Computed values

formula; case; theory; remark; Al 2p3/2 CLS relative to the substrate component [eV]
amorphous Al2O3 with 7.2 OH per nm²; "surface Al atom (bonded to 3 O, and to S of the adsorbate; 1.7 Å below the adsorbate-free surface's top heavy atom) beside reacted atomic S (turned into HOS (with OH from the slab, on Al)), coverage 0.90 per nm²"; PBEsol ΔSCF on r²SCAN+rVV10 geometries; "its lab check passed, but had no case like this; one small patch, and a learned potential made the glass; the surface is metastable, as it has a lower form; other products may be lower"; 0.47
clean (110) surface of RuAl; "surface Al atom (bonded to 6 Ru and 3 Al, and to Si of the adsorbate; 0.1 Å below the adsorbate-free surface's top heavy atom; one of 2 alike) beside intact adsorbed SiH3, adsorbate coverage of 1.00 per nm²"; RPBE ΔSCF on r²SCAN+rVV10 geometries; "its lab check passed, but had no case like this; partly dissociated, with a bond stretched by over 18%; at best metastable, as a reacted form is lower"; 0.03